{"compound": "amorphous indium gallium zinc oxide with an atomic ratio of In:Ga:Zn = 2:1:3", "system": "O atom (bonded to 1 Ga and 2 Zn; 2.79 Å from the defect) at an O vacancy with two H 3.6 and 3.9 Å away (charge +2; as one H on metal and a hydroxyl; the missing O was bonded to 1 In and 3 Zn; the metals nearest to the vacant site are Zn at 1.7 Å, Zn at 2.2 Å, Zn at 2.2 Å, In at 2.5 Å and Zn at 3.0 Å)", "method": "HSE06 on r2SCAN geometries", "remark": "such values missed their lab check; a learned potential made the glass", "NQCC C_Q for ¹⁷O [MHz]": -3.84}